crystal & space group & case & theory & remark & result \\
\hline
Sr$_{2}$GeO$_{4}$ (strontium orthogermanate) & No. 14 & - & r2SCAN+D3(BJ) & - & calculated energy band gap 4.58 eV \\
Y-Hf-Pt-Zn compound YHfPt$_{4}$Zn$_{2}$ & No. 187 & - & PBEsol & - & elastic constant C$_{33}$ 246.0 GPa; elastic constant C$_{44}$ 49.01 GPa; VRH Poisson's ratio 0.352; longitudinal sound velocity v$_{l}$ (polycrystalline) 4.070 km s⁻¹; v$_{t}$ (polycrystal) 1.945 km s⁻¹; Debye characteristic temperature from elastic data 251.3 K \\
Ru$_{2}$SiP & No. 123 & - & RPA@r2SCAN & - & formation energy per atom -0.35 eV atom⁻¹ \\
Ti$_{3}$S$_{2}$Se$_{4}$ & No. 156 & - & sX-LDA & - & calculated energy band gap 0.00 eV \\
thortveitite-type indium germanate & - & +1.2% shear strain between [100] and [010] & HSE06 & - & mean distance to the closest neighbouring atom 1.811 angstrom; minimum first-shell distance around Ge 1.724 angstrom; longest Ge–neighbour distance in the first coordination sphere 1.754 angstrom \\
lithium lead iodide Li$_{2}$PbI$_{4}$ & No. 12 & - & SCAN & - & formation energy per atom -1.20 eV atom⁻¹ \\
CGe$_{7}$ & No. 156 & - & PBEsol & - & elastic constant C$_{33}$ 189.0 GPa; elastic constant C$_{44}$ 45.26 GPa; VRH Poisson's ratio 0.239; H$_{V}$ (empirical estimate) 7.414 GPa; longitudinal sound velocity v$_{l}$ (polycrystalline) 5.157 km s⁻¹; v$_{t}$ (polycrystal) 3.019 km s⁻¹ \\
Cu3Au-type TiIr$_{3}$ & - & - & r2SCAN & - & formation energy per atom -0.79 eV atom⁻¹ \\
ordered Mg$_{0.75}$Zn$_{0.25}$O & No. 12 & -0.8% biaxial strain in the (010) plane & LDA & - & calculated minimum vertical band gap 3.879 eV \\
barium lanthanum tantalum oxide Ba$_{2}$LaTaO$_{6}$ & No. 148 & +0.8% uniaxial strain along [1-100] & r2SCAN-L & doubtful: the cells may differ in a second way, such as a distortion that only some of them made, so their differences needn't come from the stated change & calculated minimum vertical band gap 3.889 eV \\
Cs2Na2HgSb2 & R-3m & - & LDA & - & electron band mass 0.26 m0 \\
zinc copper chloride ZnCu$_{2}$Cl$_{4}$ & No. 121 & at 16 GPa & PET-OMat-S (machine-learned potential) & - & V/N 16.7 Å³/atom \\
MgScAlS4 & Imma & - & PBEsol & without LO-TO splitting & highest-frequency Γ mode without LO–TO splitting 420 cm^-1 \\
calcium gallium telluride CaGa$_{2}$Te$_{4}$ & No. 66 & - & PET-OMat-S (machine-learned potential) & - & formation energy per atom -0.69 eV atom⁻¹ \\
BaSrPt2O6 & Amm2 & - & DD-r2SCANH & - & calculated minimum vertical band gap 2.566 eV \\
TiMoPtCu & Pmmm & - & PBEsol & - & formation energy per atom -0.32 eV atom⁻¹ \\